With MACE-MPA-0 (machine-learned potential), we obtain for a Zn substitutional on B in tetragonal sodium borohydride [P42/nmc] (1/8 substitution) (remark: doubtful: it relaxed to a cell whose proportions differ from the given one's by over 8%) a substitution energy E_sub of 2.92 eV. Calculations on a sheet of HfS2Cl2 [C2/m] (1 layer) with vdW-DF3-opt2 yield a conduction band minimum below the vacuum level of 4.47 eV. Calculations on the MnNiSn(110) surface [F-43m] (8.2 Å thick) with r2SCAN (remark: doubtful) yield a degree of spin polarisation around EF of 22.07 %. With r2SCAN, we obtain for the (010) surface of In2AlSb3 [Cm] (11.5 Å film) a work function Φ of 4.42 eV. Calculations on the Ti2Sn(10-10) surface [P63/mmc] (8.1 Å thick) with PBEsol yield a surface formation energy of 1.89 J/m². Calculations on a Sb substitutional on Sn in ordered Si0.5Ge0.25Sn0.25 [P-4m2] (1/8 substitution) with LDA yield a calculated largest spacing between adjacent energy levels near the Fermi level of 0.341 eV and a calculated electronic gap between occupied and empty levels of 0.000 eV. With MN12-SX, we obtain for BeZnSe2 [P-4m2] a calculated largest spacing between adjacent energy levels near the Fermi level of 3.502 eV and a calculated electronic gap between occupied and empty levels of 3.502 eV. Calculations on Li3Hg2In3Se6S2 [P1] with HSE06 yield a mass per unit volume of 5.175 g/cm^3, an average nearest-neighbor distance ⟨dNN⟩ of 2.512 Å, a unit cell dimension a of 5.965 Å, a length of lattice vector b of 5.995 Å, a c of 11.71 Å and an avg. distance from Se to its 4 NNs of 2.601 Å. Calculations on a neutral vacant Sn site in Ag2SnSbTe4 [P2/m] (32-atom supercell) with r2SCAN yield a DOS within ~0.4 eV of EF of 0.389 states/eV per atom. With HISS, we obtain for a Ta substitutional on Y in YScPt2 [P21/m] (1/8 substitution) a DOS within ~0.4 eV of EF of 0.367 states/eV per atom. With PET-OMAD-S (machine-learned potential), we obtain for WIr2Ga [P4/mmm] a bulk elastic modulus of 266 GPa. With HSE06, we obtain for a (001) film of Mg2Zr2Zn (around 10 Å in thickness, indices relative to the ordered structure's axes, outermost Mg exchanged for Hg) a DOS within ~0.2 eV of EF of 0.505 states/eV per atom. Calculations on the (10-10) surface of Y3PtIn3Sn2 [P-62m] (19.5 Å film) with rev-vdW-DF2 yield a work function Φ of 3.60 eV. With r2SCAN, we obtain for TaV3Cr2Co2 [I4mm] (remark: doubtful) a net magnetization of 0.28 Bohr magnetons per atom. Calculations on a neutral vacant Au site in BaAuAgGe2 [I-4m2] (25-atom supercell) with r2SCAN yield a mean radial displacement of the defect's first coordination shell (positive outward) of 0.107 Å and a maximum atomic displacement in the host lattice of 0.151 Å. With rev-vdW-DF2, we obtain for I substituting for S (site 1 of 2) in Ge4SSe3 [Pm] (1 in 4) (remark: doubtful: it includes the strain energy of another functional's geometry) a substitution energy E_sub of 0.89 eV. Calculations on TiMnCrO6 [P312] with PBEsol (remark: not the ground state) yield a volume per atom of 9.5 Å³ per atom. Calculations on Mn2FePtNi4 [Cmmm] with MACE-MPA-0 (machine-learned potential) (remark: doubtful: it relaxed to a cell whose proportions differ from the given one's by over 8%) yield a formation energy of -0.09 eV/atom. Calculations on a Te substitutional on Se in Cu2CdSnS2Se2 [Fmm2] (1/8 substitution) with PBEsol yield a substitution energy E_sub of 0.55 eV. With PET-OMat-S (machine-learned potential), we obtain for ScCuIn [P63/mmc] a min. optical phonon freq. at Γ (imag. as negative) of 23.76 cm⁻¹. Calculations on ordered YTe0.5Se0.5 [P4mm] with PBEsol yield a DOS within ~0.4 eV of EF of 0.510 states/eV per atom. With PBEsol, we obtain for a neutral vacant S site (next to 1 Cd and 3 Mg) in Mg3Cd4S4Se3 [P1] (28-atom supercell, referenced to the pure elements) an E_f of 3.52 eV. Calculations on the InGaPSb(100) surface [Pmm2] (6.3 Å thick) with rev-vdW-DF2 (remark: doubtful) yield a work function Φ of 4.55 eV. Calculations on the (11-20) surface of CaPtP [P-6m2] (22.1 Å film) with SevenNet-l3i5 (machine-learned potential) yield a surface formation energy of 0.88 J/m².